Calculated properties

Calculations on monoclinic Y2AlFeI2 (space group Cm) with GAM yield a magnetic moment of 0.24 μ_B/atom. Calculations on orthorhombic CoRu3Ni3 (space group Imm2) with PBEsol yield a magnetic moment of 0.29 μ_B/atom. Calculations on a (11-20) slab of rhombohedral MnPdS2 (space group R-3m) (9.3 Å thick layer) with PBEsol yield a magnetic moment of 0.51 μ_B/atom. Calculations on a (110) slab of tetragonal Co3Al2Si (space group P4/mmm) (7.9 Å thick layer) with r2SCAN yield a magnetic moment of 0.02 μ_B/atom. With HSE06, we obtain for a (11-20) slab of trigonal Co2NiCu (space group P3m1) (7.4 Å thick layer) a magnetic moment of 1.25 μ_B/atom. With MS0, we obtain for rhombohedral SrCrF6 (space group R-3m) a magnetic moment of 0.25 μ_B/atom. With r²SCAN+D3(BJ)-ATM, we obtain for a (101) slab of tetragonal Ti4NbGa3 (space group I4/mcm) (11.2 Å thick layer) a magnetic moment of 0.43 μ_B/atom. With PBEsol, we obtain for a (110) slab of tetragonal Ti5CrRh4 (space group P4/mmm) (8.4 Å thick layer) a magnetic moment of 0.14 μ_B/atom. With r2SCAN, we obtain for a (101) slab of tetragonal Hf5NbFe4 (space group P4/mmm) (9.2 Å thick layer) (remark: doubtful) a magnetic moment of 0.45 μ_B/atom. Calculations on a thin (10-10)-oriented layer of Pd4Cu3Ga2 (~7 Å thick, indexed on the ordered crystal's axes, outermost Cu replaced by Mn) with HISS yield a magnetic moment of 0.54 μ_B/atom. Calculations on the (100) surface of TiCo5 (space group Cmmm) (3.5 Å film) with PBEsol (remark: doubtful) yield a magnetic moment of 1.04 μ_B/atom. Calculations on cubic MnCu3Te4 (space group P-43m) with WC yield a magnetic moment of 0.34 μ_B/atom. Calculations on a thin (100)-oriented layer of platinum monoboride (thickness of about 8 Å, with substitution of the outermost Pt by Co) with HSE06 yield a magnetic moment of 0.46 μ_B/atom. With r2SCAN, we obtain for the (100) surface of FeRh2Pt (space group I-4m2) (3.8 Å film) a magnetic moment of 1.55 μ_B/atom. Calculations on a thin (110)-oriented layer of TiFe2Rh (ca. 8 Å thick) with LDA yield a magnetic moment of 1.09 μ_B/atom. With r2SCAN, we obtain for a (11-20) slab of trigonal Mo3MnGa2C2 (space group P3m1) (4.5 Å thick layer) a magnetic moment of 0.46 μ_B/atom.